DFT results

Compound	Symmetry	Theory	Atomic volume [Å^3/atom]
Na2W4O13	P-1	r2SCAN	13